DFT results

formula  symmetry  functional  field gradient Vzz (Cu) [×10²¹ V/m²]  field gradient's asymmetry (Cu)  quadrupole coupling size (Cu) [MHz]  highest NQR line (Cu) [MHz]
Sr3Cu2In4  C2/m, no. 12  DFT-r2SCAN  5.91  0.03  31.4  15.7